DFT results

isolated slab with 6 metal-atom layers built from bulk antipolar Pbca HfO2 in the (100) orientation, Miller indices referred to a 10.0 × 5.2 × 5.0 Å cell, clean surface / HSE06 on r²SCAN+rVV10 geometries (remark: not checked against measurements; the k-mesh can miss a band edge) / ionisation potential averaged over the two faces 8.16 eV / electron affinity averaged over both surfaces 2.77 eV / calculated band gap (counting any surface states) 5.39 eV